First-principles data

At the r²SCAN level, an O atom (bonded to 1 In, 1 Ga and 2 Zn; 3.46 Å from the defect) at interstitial H (charge +1; as a hydroxyl; nearest metals Ga at 2.3 Å, Zn at 2.5 Å, Zn at 2.7 Å, In at 2.8 Å and In at 3.5 Å) in a-InGaZnO$_4$ cooled at a rate of 270 × 10¹² K/s (remark: not checked against measurements; a learned potential made the glass; includes a lasting rearrangement of the glass; without the cell's charged background, about 0.2 eV higher per unit of positive charge; with the core hole its sign may differ) shows an initial-state O 1s binding-energy shift (relative to its element's mean in the defect-free film) of 0.09 eV and an initial-state O 1s binding-energy shift (relative to the same atom without the defect) of 0.04 eV.
At the r²SCAN level, an O atom (bonded to 2 Ga and 1 Zn; 3.84 Å from the defect) at an O vacancy holding two H (charge 0; as two H on metals; the missing O was bonded to 2 Ga and 1 Zn; nearest metals Ga at 1.8 Å, Zn at 1.9 Å, Ga at 2.2 Å, Zn at 3.2 Å and Ga at 3.2 Å) in amorphous Ga-Zn oxide (Ga:Zn = 1:1) (remark: not checked against measurements; a learned potential made the glass; with the core hole its sign may differ) shows an initial-state O 1s binding-energy shift (relative to its element's mean in the defect-free film) of -0.07 eV and an initial-state O 1s binding-energy shift (relative to the same atom without the defect) of -0.07 eV.
At the r²SCAN level, an O atom (neighbours Ga at 1.82 Å (which has 4 O), In at 2.12 Å (5 O), In at 2.20 Å (6 O); 3.98 Å from the defect) at interstitial H (charge -1; as H on metal; nearest metals In at 1.8 Å, In at 2.0 Å, In at 2.8 Å, In at 3.0 Å and In at 3.4 Å) in amorphous In-Ga-Zn oxide (In:Ga:Zn = 3:1:2) (remark: not checked against measurements; a learned potential made the glass; usually not the lowest form at this charge; includes a lasting rearrangement of the glass; without the cell's charged background, about 0.2 eV higher per unit of positive charge; with the core hole its sign may differ) shows an initial-state O 1s binding-energy shift (relative to its element's mean in the defect-free film) of -0.12 eV and an initial-state O 1s binding-energy shift (relative to the same atom without the defect) of -0.62 eV.
According to r²SCAN, an O atom (bonded to 1 In, 1 Ga and 1 Zn; 3.23 Å from the defect) at interstitial H (charge -1; as H on metal; nearest metals In at 1.8 Å, In at 2.3 Å, In at 2.4 Å, Zn at 2.7 Å and In at 3.4 Å) in amorphous phase of In-Ga-Zn-O with 5:1:3 cation stoichiometry (remark: not checked against measurements; a learned potential made the glass; usually not the lowest form at this charge; includes a lasting rearrangement of the glass; without the cell's charged background, about 0.2 eV higher per unit of positive charge; with the core hole its sign may differ) has an initial-state O 1s binding-energy shift (relative to its element's mean in the defect-free film) of -0.15 eV and an initial-state O 1s binding-energy shift (relative to the same atom without the defect) of -0.02 eV.
According to r²SCAN, an O atom (bonded to 3 Ga; 3.47 Å from the defect) at interstitial H (charge -1; as H on metal; nearest metals Ga at 1.6 Å, Ga at 2.6 Å, Ga at 3.1 Å, Ga at 3.2 Å and Ga at 3.3 Å) in amorphous In-Ga oxide (In:Ga = 1:5) (remark: not checked against measurements; a learned potential made the glass; usually not the lowest form at this charge; without the cell's charged background, about 0.2 eV higher per unit of positive charge; with the core hole its sign may differ) has an initial-state O 1s binding-energy shift (relative to its element's mean in the defect-free film) of -0.67 eV and an initial-state O 1s binding-energy shift (relative to the same atom without the defect) of -0.12 eV.
According to r²SCAN, an O atom (bonded to 2 In and 1 Ga; 3.21 Å from the defect) at an O vacancy (charge +2; the missing O was bonded to 1 In, 1 Ga and 1 Zn; nearest metals Zn at 2.0 Å, Ga at 2.5 Å, In at 2.5 Å, Zn at 3.2 Å and Ga at 3.6 Å) in amorphous phase of In-Ga-Zn-O with 4:2:3 cation stoichiometry (remark: not checked against measurements; a learned potential made the glass; without the cell's charged background, about 0.2 eV higher per unit of positive charge; with the core hole its sign may differ) has an initial-state O 1s binding-energy shift (relative to its element's mean in the defect-free film) of -0.30 eV and an initial-state O 1s binding-energy shift (relative to the same atom without the defect) of 0.32 eV.
At the r²SCAN level, an O atom (neighbours Zn at 1.91 Å (which has 4 O), Zn at 1.98 Å (4 O), In at 2.20 Å (5 O), In at 2.39 Å (6 O); 2.67 Å from the defect) at an O vacancy (charge +2; the missing O was bonded to 3 In and 1 Zn; nearest metals In at 2.2 Å, In at 2.6 Å, Zn at 2.7 Å, In at 2.7 Å and In at 3.3 Å) in amorphous phase of In-Ga-Zn-O with 2:1:1 cation stoichiometry (remark: not checked against measurements; a learned potential made the glass; includes a lasting rearrangement of the glass; without the cell's charged background, about 0.2 eV higher per unit of positive charge; with the core hole its sign may differ) shows an initial-state O 1s binding-energy shift (relative to its element's mean in the defect-free film) of 0.48 eV and an initial-state O 1s binding-energy shift (relative to the same atom without the defect) of 0.97 eV.
At the r²SCAN level, an O atom (bonded to 3 In; 3.14 Å from the defect) at an O vacancy (charge 0; the missing O was bonded to 2 In and 2 Ga; nearest metals Ga at 1.8 Å, In at 1.9 Å, Ga at 2.2 Å, In at 2.7 Å and Ga at 3.3 Å) in amorphous InGaO_x (In/Ga = 3/1) (remark: not checked against measurements; a learned potential made the glass; it may ionize in a larger cell; with the core hole its sign may differ) shows an initial-state O 1s binding-energy shift (relative to its element's mean in the defect-free film) of -0.15 eV and an initial-state O 1s binding-energy shift (relative to the same atom without the defect) of -0.07 eV.
At the r²SCAN level, an O atom (bonded to 2 Ga and 1 Zn; 3.08 Å from the defect) at an O vacancy holding one H (charge -1; as H on metal; the missing O was bonded to 3 Ga; nearest metals In at 1.6 Å, Zn at 1.7 Å, In at 2.6 Å, Ga at 2.7 Å and Zn at 3.9 Å) in amorphous phase of In-Ga-Zn-O with 1:2:1 cation stoichiometry (remark: not checked against measurements; a learned potential made the glass; metals trap two of the electrons, and in HSE06 such forms are almost never as stable as charge +1; without the cell's charged background, about 0.2 eV higher per unit of positive charge; with the core hole its sign may differ) shows an initial-state O 1s binding-energy shift (relative to its element's mean in the defect-free film) of -0.26 eV and an initial-state O 1s binding-energy shift (relative to the same atom without the defect) of -0.35 eV.
At the r²SCAN level, an O atom (bonded to 1 In, 2 Ga and 1 Zn; 3.34 Å from the defect) at interstitial H (charge -1; as a hydroxyl; nearest metals Ga at 2.4 Å, In at 2.4 Å, Zn at 2.5 Å, Zn at 2.7 Å and In at 3.1 Å) in amorphous In-Ga-Zn oxide (In:Ga:Zn = 2:2:1) (remark: not checked against measurements; a learned potential made the glass; metals trap two of the electrons, and in HSE06 such forms are almost never as stable as charge +1; includes a lasting rearrangement of the glass; without the cell's charged background, about 0.2 eV higher per unit of positive charge; with the core hole its sign may differ) shows an initial-state O 1s binding-energy shift (relative to its element's mean in the defect-free film) of 0.32 eV and an initial-state O 1s binding-energy shift (relative to the same atom without the defect) of -0.22 eV.
According to r²SCAN, an O atom (bonded to 1 In and 2 Ga; 2.92 Å from the defect) at an O vacancy (charge +2; the missing O was bonded to 1 In and 2 Ga; nearest metals Ga at 1.9 Å, In at 2.5 Å, Ga at 2.7 Å, In at 3.4 Å and Ga at 3.5 Å) in amorphous In-Ga oxide (In:Ga = 1:1) (remark: not checked against measurements; a learned potential made the glass; includes a lasting rearrangement of the glass; without the cell's charged background, about 0.2 eV higher per unit of positive charge; with the core hole its sign may differ) has an initial-state O 1s binding-energy shift (relative to its element's mean in the defect-free film) of 0.07 eV and an initial-state O 1s binding-energy shift (relative to the same atom without the defect) of 0.12 eV.
At the r²SCAN level, an O atom (bonded to 3 Ga; 2.68 Å from the defect) at interstitial H (charge +1; as a hydroxyl; nearest metals Ga at 2.6 Å, Zn at 2.6 Å, Ga at 2.6 Å, Ga at 2.9 Å and Ga at 3.3 Å) in amorphous phase of In-Ga-Zn-O with 2:3:1 cation stoichiometry (remark: not checked against measurements; a learned potential made the glass; without the cell's charged background, about 0.2 eV higher per unit of positive charge; with the core hole its sign may differ) shows an initial-state O 1s binding-energy shift (relative to its element's mean in the defect-free film) of 0.83 eV and an initial-state O 1s binding-energy shift (relative to the same atom without the defect) of 0.62 eV.
At the r²SCAN level, an O atom (neighbours Ga at 1.82 Å (which has 4 O), Ga at 1.88 Å (3 O), Zn at 1.94 Å (4 O); 2.79 Å from the defect) at an O vacancy holding one H (charge +1; as H on metal; the missing O was bonded to 2 Ga and 2 Zn; nearest metals Ga at 1.8 Å, Ga at 2.3 Å, Zn at 2.3 Å, Zn at 2.5 Å and Zn at 3.2 Å) in amorphous phase of In-Ga-Zn-O with 1:3:6 cation stoichiometry (remark: not checked against measurements; a learned potential made the glass; without the cell's charged background, about 0.2 eV higher per unit of positive charge; with the core hole its sign may differ) shows an initial-state O 1s binding-energy shift (relative to its element's mean in the defect-free film) of 0.28 eV and an initial-state O 1s binding-energy shift (relative to the same atom without the defect) of -0.76 eV.
At the r²SCAN level, an O atom (bonded to 2 In, 1 Ga and 1 Zn; 3.82 Å from the defect) at interstitial H (charge -1; as a hydroxyl; nearest metals Zn at 2.6 Å, In at 2.7 Å, In at 2.7 Å, Zn at 2.9 Å and In at 2.9 Å) in amorphous In-Ga-Zn oxide (In:Ga:Zn = 2:1:2) (remark: not checked against measurements; a learned potential made the glass; it may ionize in a larger cell; metals trap two of the electrons, and in HSE06 such forms are almost never as stable as charge +1; without the cell's charged background, about 0.2 eV higher per unit of positive charge; with the core hole its sign may differ) shows an initial-state O 1s binding-energy shift (relative to its element's mean in the defect-free film) of -0.03 eV and an initial-state O 1s binding-energy shift (relative to the same atom without the defect) of 0.02 eV.
At the r²SCAN level, an O atom (bonded to 2 In, 1 Ga and 1 Zn; 2.90 Å from the defect) at an O vacancy (charge +2; the missing O was bonded to 2 In, 1 Ga and 1 Zn; nearest metals Zn at 2.1 Å, In at 2.4 Å, Ga at 2.5 Å, In at 2.7 Å and Zn at 3.3 Å) in amorphous phase of In-Ga-Zn-O with 3:1:1 cation stoichiometry (remark: not checked against measurements; a learned potential made the glass; includes a lasting rearrangement of the glass; without the cell's charged background, about 0.2 eV higher per unit of positive charge; with the core hole its sign may differ) shows an initial-state O 1s binding-energy shift (relative to its element's mean in the defect-free film) of 0.02 eV and an initial-state O 1s binding-energy shift (relative to the same atom without the defect) of 0.07 eV.
At the r²SCAN level, an O atom (bonded to 2 In and 2 Zn; 3.46 Å from the defect) at interstitial H (charge +1; as a hydroxyl; nearest metals In at 2.6 Å, In at 2.6 Å, Zn at 2.7 Å, Zn at 2.8 Å and Zn at 3.0 Å) in amorphous InZnO_x (In/Zn = 2/1) (remark: not checked against measurements; a learned potential made the glass; includes a lasting rearrangement of the glass; without the cell's charged background, about 0.2 eV higher per unit of positive charge; with the core hole its sign may differ) shows an initial-state O 1s binding-energy shift (relative to its element's mean in the defect-free film) of -0.09 eV and an initial-state O 1s binding-energy shift (relative to the same atom without the defect) of 0.08 eV.
At the r²SCAN level, an O atom (bonded to 2 Ga and 1 Zn; 3.95 Å from the defect) at interstitial H (charge +1; as a hydroxyl; nearest metals Ga at 2.5 Å, Ga at 2.5 Å, Zn at 2.5 Å, Zn at 2.5 Å and Ga at 2.6 Å) in amorphous GaZnO_x (Ga/Zn = 5/1) (remark: not checked against measurements; a learned potential made the glass; includes a lasting rearrangement of the glass; without the cell's charged background, about 0.2 eV higher per unit of positive charge; with the core hole its sign may differ) shows an initial-state O 1s binding-energy shift (relative to its element's mean in the defect-free film) of 0.05 eV and an initial-state O 1s binding-energy shift (relative to the same atom without the defect) of -0.14 eV.
At the r²SCAN level, an O atom (bonded to 2 Ga and 1 Zn; 3.53 Å from the defect) at an O vacancy (charge 0; the missing O was bonded to 2 Ga and 1 Zn; nearest metals Ga at 1.5 Å, Ga at 1.8 Å, Ga at 3.2 Å, Zn at 3.3 Å and Zn at 3.4 Å) in amorphous In-Ga-Zn oxide (In:Ga:Zn = 1:1:2) (remark: not checked against measurements; a learned potential made the glass; includes a lasting rearrangement of the glass; with the core hole its sign may differ) shows an initial-state O 1s binding-energy shift (relative to its element's mean in the defect-free film) of -0.07 eV and an initial-state O 1s binding-energy shift (relative to the same atom without the defect) of -0.34 eV.
According to r²SCAN, an O atom (bonded to 3 In; 2.99 Å from the defect) at an O vacancy (charge 0; the missing O was bonded to 3 In and 1 Zn; nearest metals In at 1.9 Å, In at 2.0 Å, In at 2.4 Å, Zn at 2.7 Å and Ga at 3.6 Å) in amorphous phase of In-Ga-Zn-O with 4:1:1 cation stoichiometry (remark: not checked against measurements; a learned potential made the glass; it may ionize in a larger cell; with the core hole its sign may differ) has an initial-state O 1s binding-energy shift (relative to its element's mean in the defect-free film) of -0.59 eV and an initial-state O 1s binding-energy shift (relative to the same atom without the defect) of 0.08 eV.